crystal	symmetry	method	birefringence	refractive index
Cs2ZrO3 (caesium zirconate)	Cmcm, orthorhombic	HSE06, of the electrons alone, at long wavelengths	0.057	1.782
Tl2HgGeSe4	I-42m, tetragonal	r2SCAN, of the electrons alone	0.200	3.032
Cs2PbO3	Cmcm, orthorhombic	HSE06, of the electrons alone, at long wavelengths	0.139	1.868
Ca2SbCl	R-3m, rhombohedral	r2SCAN, of the electrons alone, at long wavelengths	0.275	2.443